gaseous Mo(CO)4(NH3), name: amminetetracarbonylmolybdenum / r2SCAN-D4//ωB97X-D3(BJ) (remark: not checked against measurements) / IE_v: 7.74 eV / adiabatic ionisation energy: 7.58 eV / electron affinity at the fixed neutral geometry: 1.02 eV / AEA: 1.27 eV / vertical detachment energy (VDE) of the anion: 1.45 eV
bare Ru(0001) versus amorphous Si3N4 with 4.3 NH2 and 4.3 NH per nm², initial uptake of bis(ethylcyclopentadienyl)ruthenium after the inhibitor butanal (100 Pa; a layer with a one-molecule gap in each cell wherever it stays), precursor at 10 Pa / transition-state theory on rev-vdW-DF2//r2SCAN+rVV10 (no better than guessing on published processes) (remark: this method missed its lab check on sticking probabilities; first steps on ideal surfaces, not a film's selectivity; one patch of a glass that a learned potential made; the slab has a lower form; this approach missed its lab check on selectivity; uptake on Ru(0001) may be too high; uptake on Si3N4 is rough) / log10 of the relative uptake rate on Ru(0001) versus Si3N4 at 150 °C: 24.2 / log10 of the relative uptake rate on Ru(0001) versus Si3N4 at 250 °C: 20.1 / log10 of the relative uptake rate on Ru(0001) versus Si3N4 at 350 °C: 17.0
gaseous [Mg(NiPr2)2]2 / PBE0-D3(BJ) / molecular dipole moment: 1.90 D / E(HOMO): -4.84 eV / calculated HOMO/LUMO gap, ΔEH-L: 4.53 eV / E_ZPE: 2045.4 kJ/mol / standard absolute molar entropy, 298 K: 976 J/(mol K) / wavenumber of the strongest IR-active mode in the harmonic approximation: 3104 1/cm
β-Ga2O3, substitutional C on the O site (C_O), O site in a shell of 3 Ga, mean radius 1.91 Å, charge states +3 and +2 with net moments of 1 μB and 0 μB respectively, the +2 state being metastable / r²SCAN (remark: it has rearranged away from the named sites; one charge is never the lowest (negative U)) / generalized coordinate change ΔQ, charge states +3/+2: 4.17 amu^½ Å / largest atomic displacement between the +3 and +2 charge states: 0.32 Å
wurtzite Al0.67Sc0.33N doped with 8.33% B on the cation sites, (0001) growth plane, +1% biaxial strain, one quasi-random Al28Sc16B4N48 simulation cell, free of domain walls / LDA (remark: the same calculation in r2SCAN+rVV10 missed its lab check) / effective piezoelectric coefficient d33,f of a clamped film along the film normal: 19.48 pm/V
freestanding polar orthorhombic (Pmn2_1) HfO2 (110) slab with 4 cation layers, Miller indices referred to a 3.4 × 5.1 × 3.8 Å cell, clean surface / r2SCAN+rVV10 (remark: not checked against measurements) / mean interplanar spacing of cation planes 1 and 2 over both film surfaces, indexed from each surface inwards: 2.804 Å / mean interplanar spacing of cation planes 2 and 3 over both film surfaces, indexed from each surface inwards: 2.845 Å
gas-phase reaction La(hfac)3 → La(hfac)2 + hfac, hfac: hexafluoroacetylacetonato / a collision-limit estimate on r2SCAN-D4//PBE0-D3(BJ) (remark: not checked against measurements) / log₁₀ of the upper-bound high-pressure-limit rate coefficient in s⁻¹ at 200 °C: -26.6 / log₁₀ of the upper-bound high-pressure-limit rate coefficient in s⁻¹ at 300 °C: -18.2 / log₁₀ of the upper-bound high-pressure-limit rate coefficient in s⁻¹ at 400 °C: -12.3
clean TiN (100) facet, reaction phenol → C6H5O* + H* (by C-H scission, on the surface's metal atoms), A = 1.16 nm², P = 10 Pa / transition-state theory on optB88-vdW//r2SCAN+rVV10 (remark: r2SCAN+rVV10 missed its lab check on sticking probabilities; assumes that the H is carried off; with estimated vibrations) / log10 of the net rate per site in s⁻¹ at 150 °C, ignoring competing reactions: -5.6 / log10 of the net rate per site in s⁻¹ at 250 °C, ignoring competing reactions: -4.6 / log10 of the net rate per site in s⁻¹ at 350 °C, ignoring competing reactions: -4.0 / log10 of the net rate per site in s⁻¹ at 450 °C, ignoring competing reactions: -3.5